DFT results

Calculations on Li2Mn(AsO4)(CO3) (P21/m) with r²SCAN+U yield a Mn quadrupolar coupling constant C_Q (absolute value) of 19.7 MHz, a frequency of the uppermost Mn NQR line of 5.86 MHz, a principal component of the electric field gradient at the carbon site of 3.12 ×10²¹ V/m², a quadrupole asymmetry parameter for carbon of 0.43, a principal component of the electric field gradient at the arsenic site of 2.46 ×10²¹ V/m² and a quadrupole asymmetry parameter for arsenic of 0.80.
With DFT-r2SCAN, we obtain for Zr4AuInN2 (P-6m2) a N quadrupolar coupling constant C_Q (absolute value) of 0.234 MHz and a frequency of the uppermost N NQR line of 0.176 MHz.
Calculations on Sr2CoFeO6 (I4/mmm) with r²SCAN+U yield a Co quadrupolar coupling constant C_Q (absolute value) of 100 MHz, a frequency of the uppermost Co NQR line of 21.5 MHz, a principal component of the electric field gradient at the iron site of 4.12 ×10²¹ V/m² and a quadrupole asymmetry parameter for iron of 0.00.
Calculations on Y5Ru2Zn (I4/mcm) with DFT-r2SCAN yield a Zn quadrupolar coupling constant C_Q (absolute value) of 0.399 MHz and a frequency of the uppermost Zn NQR line of 0.120 MHz.
Calculations on wurtzite BeS with DFT-r2SCAN yield a S quadrupolar coupling constant C_Q (absolute value) of 0.736 MHz and a frequency of the uppermost S NQR line of 0.368 MHz.
Calculations on IrInGe (P4/nmm) with DFT-r2SCAN yield a Ge quadrupolar coupling constant C_Q (absolute value) of 10.4 MHz and a frequency of the uppermost Ge NQR line of 1.74 MHz.
With DFT-r2SCAN, we obtain for K3NaZn2Sn2 (Pm) a Zn quadrupolar coupling constant C_Q (absolute value) of 37.6 MHz and a frequency of the uppermost Zn NQR line of 11.2 MHz.
With r²SCAN+rVV10, we obtain for C17H16ClNO (P21) a N quadrupolar coupling constant C_Q (absolute value) of 3.59 MHz, a frequency of the uppermost N NQR line of 2.94 MHz, a principal component of the electric field gradient at the chlorine site of 34.8 ×10²¹ V/m², a quadrupole asymmetry parameter for chlorine of 0.14, a Cl quadrupolar coupling constant C_Q (absolute value) of 68.8 MHz and a frequency of the uppermost Cl NQR line of 34.5 MHz.
With DFT-r2SCAN, we obtain for Ga2GeO4 (Ama2) a Ge quadrupolar coupling constant C_Q (absolute value) of 86.3 MHz and a frequency of the uppermost Ge NQR line of 14.3 MHz.
With DFT-r2SCAN, we obtain for ScZr2Mn (I4/mmm) a Zr quadrupolar coupling constant C_Q (absolute value) of 0.389 MHz, a frequency of the uppermost Zr NQR line of 0.117 MHz, a principal component of the electric field gradient at the manganese site of -0.59 ×10²¹ V/m², a quadrupole asymmetry parameter for manganese of 0.00, a Mn quadrupolar coupling constant C_Q (absolute value) of 4.69 MHz and a frequency of the uppermost Mn NQR line of 1.41 MHz.
Calculations on LaIr2Zn4 (P4_2/mnm) with DFT-r2SCAN yield a Zn quadrupolar coupling constant C_Q (absolute value) of 21.5 MHz and a frequency of the uppermost Zn NQR line of 6.20 MHz.
With DFT-r2SCAN, we obtain for YCoRuB2 (I-4m2) a B quadrupolar coupling constant C_Q (absolute value) of 1.27 MHz and a frequency of the uppermost B NQR line of 0.650 MHz.